Formula  Symmetry  Case  Functional  Remark  Result
Ru3Si  Fm-3m  on the lattice of Fe3Si  HSE06  -  lowest optical phonon at the zone centre (negative if imaginary) 247.3 cm⁻¹
intermetallic TiTaCu  P4/nmm, tetragonal  -  HISS  -  lowest optical phonon at the zone centre (negative if imaginary) 95.58 cm⁻¹
BeAuVO4 (beryllium gold vanadium oxide)  I-4, tetragonal  -  r2SCAN  -  lowest optical phonon at the zone centre (negative if imaginary) -71.80 cm⁻¹; mean electronic relative permittivity 5.239; long-wavelength refractive index (mean over directions) 2.289
In3GaAl2N6 (indium gallium aluminum nitride)  P3m1, trigonal  (0001)-plane biaxial strain: +1.2%  HSE06  -  lowest optical phonon at the zone centre (negative if imaginary) 58.69 cm⁻¹
intermetallic Zr2Co2NiIr  C2/m, monoclinic  -  r2SCAN  -  lowest optical phonon at the zone centre (negative if imaginary) 54.03 cm⁻¹
AsCl5Rb2  I4mm, tetragonal  -  r2SCAN  -  lowest optical phonon at the zone centre (negative if imaginary) 38.84 cm⁻¹; mean electronic relative permittivity 2.836; long-wavelength refractive index (mean over directions) 1.684; birefringence (extraordinary less ordinary index) -0.158
intermetallic TaAg2Ga3  P4mm, tetragonal  -  PBEsol  -  lowest optical phonon at the zone centre (negative if imaginary) 20.53 cm⁻¹
BaMnAs (barium manganese arsenide)  P4/nmm, tetragonal  -  r²SCAN+D3(BJ)  doubtful: it relaxed to a cell whose proportions differ from the given one's by over 8%  lowest optical phonon at the zone centre (negative if imaginary) 58.27 cm⁻¹